Computed values

Calculations on orthorhombic hafnium tungsten oxide (HfWO₄) (Cmmm) (uniaxial strain ε = -2% along [001]) with DFT-r2SCAN yield a longest W–X distance (X = first-shell neighbor) of 2.059 angstrom and a strain averaged over the two transverse directions of 0.742 %. With DFT-PBEsol, we obtain for orthorhombic NbW₅ intermetallic (Cmmm) (at p = 6 GPa) a longest W–X distance (X = first-shell neighbor) of 3.192 angstrom and a dilatation ΔV/V of -1.942 %. With DFT-PBE, we obtain for W2MoSi4Ge2 (C2) (-2.4% biaxial strain in the (001) plane) a longest W–X distance (X = first-shell neighbor) of 2.674 angstrom and an out-of-plane strain normal to (001) of 1.731 %. With DFT-PBEsol, we obtain for monoclinic WO3 (P21/c) (-0.8% biaxial strain in the (001) plane) a longest W–X distance (X = first-shell neighbor) of 2.108 angstrom and an out-of-plane strain normal to (001) of 0.394 %. With DFT-PBEsol, we obtain for orthorhombic W₂RuFe₃ intermetallic (Ama2) (-1% biaxial strain parallel to (010)) a longest W–X distance (X = first-shell neighbor) of 2.935 angstrom and an out-of-plane strain normal to (010) of 0.778 %. With DFT-r2SCAN, we obtain for monoclinic copper gallium tungsten oxide (CuGaW₂O₈) (C2/c) (-1% biaxial strain parallel to (100)) a longest W–X distance (X = first-shell neighbor) of 2.175 angstrom and an out-of-plane strain normal to (100) of 1.009 %. Calculations on monoclinic NbWN₂Cl₂ (Cm) (+1.2% biaxial strain parallel to (100)) with PBE+D3(BJ) yield a longest W–X distance (X = first-shell neighbor) of 1.988 angstrom and an out-of-plane strain normal to (100) of 0.106 %. Calculations on NbW2Mo3 (C2/m) (+0.8% biaxial strain in the (010) plane) with DFT-r2SCAN yield a longest W–X distance (X = first-shell neighbor) of 2.779 angstrom and an out-of-plane strain normal to (010) of -0.776 %. Calculations on Zn6MoWN8 (Pm) (+0.5% biaxial strain in the (010) plane) with DFT-r2SCAN yield a longest W–X distance (X = first-shell neighbor) of 1.885 angstrom and an out-of-plane strain normal to (010) of -0.471 %. Calculations on orthorhombic WMo₃Ru₁₂ intermetallic (Pmm2) (uniaxial strain ε = -3% along [001]) with DFT-PBEsol yield a longest W–X distance (X = first-shell neighbor) of 2.752 angstrom and a strain averaged over the two transverse directions of 0.866 %. With PBE+D3(BJ), we obtain for monoclinic niobium tungsten sulfide (NbWS₄) (Cm) (uniaxial strain ε = +1.6% along [001]) a longest W–X distance (X = first-shell neighbor) of 2.422 angstrom and a strain averaged over the two transverse directions of -0.271 %. Calculations on orthorhombic tungsten molybdenum silicide (WMoSi₄) (Cmmm) (+1.5% biaxial strain parallel to (100)) with DFT (LDA) yield a longest W–X distance (X = first-shell neighbor) of 2.648 angstrom and an out-of-plane strain normal to (100) of -0.510 %. With DFT-PBEsol, we obtain for a freestanding sheet of WVSe₂Te₂ (+3% uniaxial strain along the shortest lattice vector) (remark: doubtful) a longest W–X distance (X = first-shell neighbor) of 2.801 angstrom. With DFT-PBE, we obtain for orthorhombic Nb₂WMo intermetallic (Pmm2) (at p = 8 GPa) a longest W–X distance (X = first-shell neighbor) of 2.791 angstrom and a dilatation ΔV/V of -3.284 %. With DFT-r2SCAN, we obtain for orthorhombic TaW intermetallic (Cmmm) a longest W–X distance (X = first-shell neighbor) of 2.816 angstrom. With DFT-PBEsol, we obtain for orthorhombic WNb₆ intermetallic (Fmmm) a longest W–X distance (X = first-shell neighbor) of 2.791 angstrom. Calculations on orthorhombic tungsten molybdenum telluride (WMo₃Te₈) (Imm2) (uniaxial strain ε = +3.6% along [001]) with rev-vdW-DF2 yield a longest W–X distance (X = first-shell neighbor) of 2.758 angstrom and a strain averaged over the two transverse directions of -0.720 %. With DFT-PBE, we obtain for NbWSi4 (C2/m) (+1.5% uniaxial strain along [010]) a longest W–X distance (X = first-shell neighbor) of 2.679 angstrom and a strain averaged over the two transverse directions of -0.392 %. With PBE+D3(BJ), we obtain for W4SeS7 (Cm) (-2.4% biaxial strain in the (100) plane) a longest W–X distance (X = first-shell neighbor) of 2.517 angstrom and an out-of-plane strain normal to (100) of 0.843 %. With PBE+D3(BJ), we obtain for monoclinic WMo₃S₅Se₃ (Cm) (+2.4% biaxial strain parallel to (100)) a longest W–X distance (X = first-shell neighbor) of 2.548 angstrom and an out-of-plane strain normal to (100) of -0.831 %. With DFT-PBE, we obtain for W2Co2CuAl3 (Pmmm) (at 12 GPa) a longest W–X distance (X = first-shell neighbor) of 2.689 angstrom and a dilatation ΔV/V of -5.538 %. Calculations on orthorhombic niobium tungsten molybdenum sulfide (Nb₂WMoS₈) (Pmm2) (-1% biaxial strain parallel to (010)) with r²SCAN+D3(BJ) yield a longest W–X distance (X = first-shell neighbor) of 2.414 angstrom and an out-of-plane strain normal to (010) of 0.226 %. With DFT-PBEsol, we obtain for orthorhombic zirconium tungsten silicide (ZrW₃Si₄) (Pmm2) a longest W–X distance (X = first-shell neighbor) of 2.655 angstrom. With DFT-PBE, we obtain for orthorhombic tungsten molybdenum oxide (W₂MoO₉) (Cmmm) (-0.8% biaxial strain parallel to (100)) a longest W–X distance (X = first-shell neighbor) of 1.925 angstrom and an out-of-plane strain normal to (100) of 0.251 %. With DFT-PBE, we obtain for monoclinic tantalum tungsten carbide (TaWC) (C2/m) (-3.6% biaxial strain parallel to (001)) a longest W–X distance (X = first-shell neighbor) of 2.152 angstrom and an out-of-plane strain normal to (001) of 2.634 %. With DFT-PBE, we obtain for orthorhombic tungsten molybdenum silicide (W₂MoSi₆) (C222) (+1.6% biaxial strain parallel to (001)) a longest W–X distance (X = first-shell neighbor) of 2.729 angstrom and an out-of-plane strain normal to (001) of -1.004 %. Calculations on monoclinic zirconium titanium tungsten silicide (ZrTiWSi₆) (P2) (+1.5% biaxial strain parallel to (001)) with DFT-r2SCAN yield a longest W–X distance (X = first-shell neighbor) of 2.824 angstrom and an out-of-plane strain normal to (001) of -0.582 %. Calculations on orthorhombic hafnium zirconium tungsten phosphide (HfZrW₂P₄) (Pmm2) (-0.75% biaxial strain parallel to (010)) with DFT-r2SCAN yield a longest W–X distance (X = first-shell neighbor) of 2.535 angstrom and an out-of-plane strain normal to (010) of 0.628 %. Calculations on orthorhombic tungsten molybdenum selenide (WMoSe₄) (Pmmn) (uniaxial strain ε = -4.5% along [001]) with PBE+D3(BJ) yield a longest W–X distance (X = first-shell neighbor) of 2.534 angstrom and a strain averaged over the two transverse directions of 0.854 %. With rev-vdW-DF2, we obtain for monoclinic tungsten molybdenum oxide (WMoO₆) (P2₁/m) (+0.75% biaxial strain parallel to (001)) a longest W–X distance (X = first-shell neighbor) of 2.066 angstrom and an out-of-plane strain normal to (001) of -1.133 %. Calculations on orthorhombic tungsten chromium oxide (WCrO₆) (Cmm2) with DFT-PBE yield a longest W–X distance (X = first-shell neighbor) of 2.161 angstrom. Calculations on W2MoS5Se (Cm) (+1% uniaxial strain along [010]) with PBE+D3(BJ) yield a longest W–X distance (X = first-shell neighbor) of 2.532 angstrom and a strain averaged over the two transverse directions of -0.213 %.